r²SCAN gives the fcc Cu Σ9 (221)/[1$\bar{1}$0] symmetric tilt GB with Sb substituted for Cu (0.39 nm² of boundary per Sb atom, tensile test along the boundary normal at T = 0 K, in-plane lattice constants held fixed, 80-site bicrystal, shortest in-plane dimension 5.1 Å, boundary separation 12 Å, zero strain at the length of the solute-free bicrystal) (remark: not fully relaxed) a radius of the largest void, to the nearest nucleus (at 21% strain) of 3.7 Å and a largest lateral slip between neighbouring atoms (at 21% strain) of 2.6 Å.